Simulation summary

hybrid DFT (HSE06) run on HfZrO4 (Pc), vacancy of O next to a vacancy of O, on the O site with 2 Hf + 2 Zr neighbours at a mean 2.19 Å and the O site with 2 Hf + 2 Zr neighbours at a mean 2.19 Å, net spin 1 μB at charge +1 and 0 μB at charge 0, in a metastable form at charge +1 finished: (+1/0) thermodynamic transition level above the valence band edge = 3.88 eV, (+1/0) thermodynamic transition level below the conduction band edge = 1.74 eV
DD-RSH-CAM run on zircon (ZrSiO₄), chromium-for-silicon substitution (remark: less sure for a partly filled d or f shell; this method missed its lab check) finished: (+2/+1) thermodynamic transition level above the valence band edge = 1.29 eV, (+2/+1) thermodynamic transition level below the conduction band edge = 6.71 eV, (+1/0) thermodynamic transition level above the valence band edge = 1.93 eV, (+1/0) thermodynamic transition level below the conduction band edge = 6.07 eV, (0/-1) thermodynamic transition level above the valence band edge = 4.08 eV, (0/-1) thermodynamic transition level below the conduction band edge = 3.92 eV
hybrid DFT (HSE06) run on cubic Al₄Sb₃As (P4̄3m), tungsten-for-aluminum substitution, ordered phase of the alloy (remark: spin-orbit coupling matters here, and is left out; less sure for a partly filled d or f shell) finished: (+1/0) thermodynamic transition level above the valence band edge = 0.64 eV, (+1/0) thermodynamic transition level below the conduction band edge = 0.79 eV
dielectric-dependent range-separated hybrid r2SCAN run on Si on Mo's site beside a vacancy of S in free-standing monolayer 2H-MoS2 (remark: such values missed their lab check) finished: (+1/0) thermodynamic transition level above the valence band edge = 0.57 eV, (+1/0) thermodynamic transition level below the conduction band edge = 2.19 eV, ε(+1/0) − E_vac = -6.09 eV, (0/-1) thermodynamic transition level above the valence band edge = 1.82 eV, (0/-1) thermodynamic transition level below the conduction band edge = 0.94 eV, ε(0/-1) − E_vac = -4.84 eV
hybrid DFT (HSE06) run on alpha-Al2O3 (R-3c), N on O's site next to Y on Al's site, in its lowest form at each charge (remark: its two charges lie on unlike sites or axes; not checked against measurements) finished: (+1/0) thermodynamic transition level above the valence band edge = 1.80 eV, shift per unit pressure of the (+1/0) defect level measured from the valence band edge, ET − EV = -1 meV/GPa, pressure coefficient of the depth of the (+1/0) charge transition level below the conduction band edge = 52 meV/GPa
HSE06 on r2SCAN geometries run on interstitial Y in amorphous BN with sp²-hybridized bonding, most stable site in each amorphous cell, cell-averaged (remark: not checked against measurements; the glass is a bond-switching model; a charge between them is left out, as it didn't stay on the guest) finished: (+3/+1) thermodynamic transition level above the valence band edge = 1.08 eV
DFT (r2SCAN) run on GaN (gallium nitride), arsenic-for-nitrogen substitution paired with a phosphorus-for-nitrogen substitution, lowest-energy configuration for each charge state (remark: not checked against measurements) finished: (+1/0) thermodynamic transition level above the valence band edge = 0.69 eV, shift per unit pressure of the (+1/0) defect level measured from the valence band edge, ET − EV = 5 meV/GPa, pressure coefficient of the depth of the (+1/0) charge transition level below the conduction band edge = 31 meV/GPa
hybrid DFT (HSE06) run on orthorhombic MgZnO₂ (Pmc2₁), lithium-for-zinc substitution, ordered phase of the alloy (remark: a lower state may be missing; a charge may not be stable; the host's gap may be too narrow; not checked against measurements) finished: (+1/0) thermodynamic transition level above the valence band edge = 0.49 eV, (+1/0) thermodynamic transition level below the conduction band edge = 3.38 eV, (0/-1) thermodynamic transition level above the valence band edge = 0.67 eV, (0/-1) thermodynamic transition level below the conduction band edge = 3.20 eV
DD-RSH-CAM run on cubic InAl₃As₄ (P4̄3m), palladium-for-indium substitution, ordered phase of the alloy (remark: less sure for a partly filled d or f shell; a charge may not be stable) finished: (-2/-3) thermodynamic transition level above the valence band edge = 2.24 eV, (-2/-3) thermodynamic transition level below the conduction band edge = 0.02 eV
HISS run on monoclinic hafnium oxide (P2₁/c), magnesium-for-hafnium substitution paired with a hydrogen interstitial defect, μ_tot(q = 0) = 1 μB, μ_tot(q = -1) = 0 μB (remark: one charge is never the lowest (negative U); this method missed its lab check) finished: (0/-1) thermodynamic transition level above the valence band edge = 1.22 eV, (0/-1) thermodynamic transition level below the conduction band edge = 5.36 eV
hybrid DFT (HSE06) run on alpha-beryllium oxide, boron-for-beryllium substitution paired with a hydrogen interstitial defect, lowest-energy configuration for each charge state (remark: the pair may not be bound; not checked against measurements) finished: (+2/0) thermodynamic transition level above the valence band edge = 4.51 eV, shift per unit pressure of the (+2/0) defect level measured from the valence band edge, ET − EV = 3 meV/GPa, pressure coefficient of the depth of the (+2/0) charge transition level below the conduction band edge = 47 meV/GPa
hybrid DFT (HSE06) run on isolated Sb adatom on an unsupported GaSe monolayer (remark: the defect holds the carrier little better than the perfect sheet does; such values missed their lab check) finished: (+2/+1) thermodynamic transition level above the valence band edge = -0.52 eV, (+2/+1) thermodynamic transition level below the conduction band edge = 3.37 eV, ε(+2/+1) − E_vac = -6.83 eV
DD-PBE0 on r2SCAN geometries run on extra Rh atom in amorphous SiOₓ with x = 1.5, most stable site in each amorphous cell, cell-averaged (remark: not checked against measurements; the glass is a bond-switching model; charge or spin leaves the guest in some cells; inside a band) finished: (+3/+2) thermodynamic transition level above the valence band edge = -0.08 eV
DFT (r2SCAN) run on hexagonal lanthanum oxide, germanium-for-lanthanum substitution paired with a nitrogen-for-oxygen substitution, lowest-energy configuration for each charge state (remark: not checked against measurements) finished: (+2/0) thermodynamic transition level above the valence band edge = 1.27 eV, shift per unit pressure of the (+2/0) defect level measured from the valence band edge, ET − EV = -6 meV/GPa, pressure coefficient of the depth of the (+2/0) charge transition level below the conduction band edge = 7 meV/GPa
r2SCAN with HSE06 band edges run on monoclinic Al₇BN₈ (Cm), tungsten interstitial defect, ordered phase of the alloy (remark: a lower state may be missing; spin-orbit coupling matters here, and is left out; less sure for a partly filled d or f shell; the carriers may be the host's own; a charge may not be stable; the host's gap may be too narrow) finished: (-1/-2) thermodynamic transition level above the valence band edge = 4.78 eV, (-1/-2) thermodynamic transition level below the conduction band edge = 0.31 eV
DFT (r2SCAN) run on beta-Si3N4 (P63/m), P on Si's site next to a vacancy of N, on the N site with 3 Si neighbours at a mean 1.74 Å, net spin 1 μB at charge +1 and 0 μB at charge 0 (remark: one charge is never the lowest (negative U); this method missed its lab check) finished: (+1/0) thermodynamic transition level above the valence band edge = 1.01 eV, (+1/0) thermodynamic transition level below the conduction band edge = 3.98 eV